Simulation summary

We ran DFT (r2SCAN) on the (110) surface of MnFe6Co5 (space group Cmmm) and found that its work function is 4.2 eV.

We ran DFT (r2SCAN) on the (101̄1) surface of hexagonal Mo₂N (space group P6₃/mmc) and found that its work function is 4.5 eV. In experiments on Mo2N (phase not stated), the work function is 5.33 eV.

We ran DFT (r2SCAN) on the (110) surface of orthorhombic SrPd₂Al (space group Pnma) and found that its work function is 3.3 eV.

We ran r2SCAN+rVV10 on the (110) surface of orthorhombic BaCaBi₃ (space group Pnna) and found that its work function is 3.5 eV.

We ran r2SCAN+rVV10 on the (105) surface of tetragonal Y₂BiO₂ (space group I4/mmm) and found that its work function is 3.8 eV.

We ran DFT (r2SCAN) on the (10-13) surface of ZrPdZn (space group P63/mmc) and found that its work function is 3.9 eV.

We ran DFT (r2SCAN) on the (111) surface of orthorhombic Y₃In₅ (space group Cmcm) and found that its work function is 3.6 eV.

When the (100) surface of half-Heusler MgCuBi (space group F4̄3m) is calculated with DFT (r2SCAN), the work function is 4.0 eV.

We ran r2SCAN+D4 on the (101̄1) surface of rhombohedral Sb₄TeS₂ (space group R3̄m) and found that its work function is 4.6 eV.

We ran DFT (r2SCAN) on the (112) surface of Co5Ga6 (space group Immm) and found that its work function is 4.5 eV.

We ran DFT (r2SCAN) on the (131) surface of orthorhombic V₅GeSi₂ (space group Fmmm) and found that its work function is 4.5 eV.

When the (213̄0) surface of delta-AuSn (space group P6₃/mmc) is calculated with RPBE, the work function is 4.2 eV.

We ran DFT (r2SCAN) on the (110) surface of tetragonal La₁₆Si₁₁Sb (space group P4̄) and found that its work function is 3.2 eV.

When the (100) surface of tetragonal LaPd₂Al₂ (space group P4/nmm) is calculated with DFT (r2SCAN), the work function is 3.9 eV.

When the (101) surface of tetragonal CoNiSi₄ (space group P4/mmm) (without spin polarization) is calculated with DFT (r2SCAN), the work function is 5.0 eV.

When the (010) surface of monoclinic Mg₃Au₆In (space group P2₁/m) is calculated with DFT (r2SCAN), the work function is 4.4 eV.